First-principles data

Task: estimate the r²SCAN result for an O atom (bonded to 3 In; 3.08 Å from the defect) at an O vacancy with one H 3.3 Å away (charge -1; as H on metal; the missing O was bonded to 3 In; the metals nearest to the vacant site are In at 1.4 Å, In at 1.9 Å, In at 2.3 Å, In at 3.1 Å and In at 3.8 Å) in In2O3 with an amorphous structure (remark: such values missed their lab check; a learned potential made the glass; metals trap two of the electrons, and in HSE06 such forms are almost never as stable as charge +1).
Answer: ¹⁷O quadrupole coupling constant (C_Q) 3.77 MHz and quadrupole asymmetry parameter η 0.51

Task: estimate the r²SCAN result for an O atom (bonded to 1 Ga and 3 Zn; 3.59 Å from the defect) at interstitial H (charge -1; as a hydroxyl; nearest metals Zn at 2.6 Å, Zn at 2.6 Å, Zn at 2.6 Å, Ga at 2.7 Å and Zn at 2.7 Å) in amorphous In-Ga-Zn-O (In:Ga:Zn = 1:3:6) (remark: such values missed their lab check; a learned potential made the glass; metals trap two of the electrons, and in HSE06 such forms are almost never as stable as charge +1; includes a lasting rearrangement of the glass).
Answer: ¹⁷O quadrupole coupling constant (C_Q) -1.94 MHz and quadrupole asymmetry parameter η 0.44

Task: estimate the LAK on r2SCAN geometries result for an O atom (bonded to 1 Ga and 2 Zn; to 1 In, 1 Ga and 2 Zn without the defect; 2.68 Å from the defect) at an O vacancy holding one H (charge +1; as H on metal; the missing O was bonded to 1 In and 2 Zn; nearest metals Zn at 1.9 Å, Zn at 1.9 Å, In at 2.8 Å, Ga at 3.2 Å and Ga at 3.4 Å) in amorphous In-Ga-Zn-O (In:Ga:Zn = 1:1:2) (remark: such values missed their lab check; a learned potential made the glass).
Answer: ¹⁷O quadrupole coupling constant (C_Q) 3.53 MHz

Q: What does HSE06 on r2SCAN geometries give for an O atom (bonded to 1 In, 1 Ga and 1 Zn; 2.97 Å from the defect) at an O vacancy holding one H (charge +1; as H on metal; the missing O was bonded to 2 In and 2 Zn; nearest metals Zn at 2.0 Å, In at 2.3 Å, In at 2.3 Å, Zn at 3.0 Å and Zn at 3.1 Å) in amorphous In-Ga-Zn oxide (In:Ga:Zn = 2:1:3) (remark: such values missed their lab check; a learned potential made the glass)?
A: The ¹⁷O quadrupole coupling constant (C_Q) is 5.42 MHz.